Computed values

NbWS3Se [P3m1], Zr_Nb, 1 out of 4 by GFN1-xTB (tight binding) → density of states within about 0.4 eV of the Fermi level 0.485 states/eV per atom
MgSnZn8O10 [P-4] by PBEsol → energy of mixing from MgZn4O5 and SnZn4O5 in the I-4 structure 0.740 meV/atom
CeRh2P2(100) slab [P4/nmm], 4.1-Å-thick slab by WC → work function 4.2 eV
TlGaPAs [R3m] by PBEsol → volume 25 Å³ per atom
Ge5Si3 [P3m1], As_Ge (site 2 of 5), 1 out of 20 by PBEsol → substitution energy 0.4 eV
Y2ScGaN4 [C2/m] by PBE → calculated band gap 0.6 eV
Ga2NAs(11-20) slab [R3m], 5.4-Å-thick slab by PBEsol → electron affinity 4.6 eV
hcp nickel(0001) slab [P63/mmc], 6.1-Å-thick slab by PBE → surface energy 1.8 J/m² [experimental value: Ni (Fm-3m): mean surface energy 1.81 J/m² (at the melting point)]
TlSe-type thallium indium diselenide, Mg_Tl, 25% Mg substitution by LDA (remark: doubtful) → net spin moment of the cell 0.000 μB, largest spin moment on one atom 0.000 μB
SrSnP [P4/nmm] by LDA → density of states within about 0.2 eV of the Fermi level 0.279 states/eV per atom
AlInGa4P4As2 [Cm] by PBEsol → density 4.415 g/cm³, mean distance to the nearest neighbour 2.387 Å, lattice constant a 6.839 Å, lattice constant b 11.86 Å, lattice constant c 6.838 Å, β of the conventional cell 109.7 °
LiInBr2I2 [P2/m], sheet, layer count 2 by PBE+D3(BJ) → mean distance to the nearest neighbour 2.770 Å, height between the outermost atoms 10.25 Å, mean spacing of the layers 6.629 Å
Ag2Cr3SeS5Te [P3] by r2SCAN (remark: doubtful: it includes the strain energy of another functional's geometry) → energy of mixing from Ag2Cr3S6Te and Ag2Cr3Se6Te in the P-62m structure -3.239 meV/atom
NbReSi4 [C2/m], Re_Nb×, 36-atom cell, μi = μi(pure element) by PBE → defect formation energy 0.9 eV
YSc5N6 [C2/m] by PBE → volume 12 Å³ per atom
AgCu3O2 [Cmce] by LDA → mean electron mass 0.80 electron masses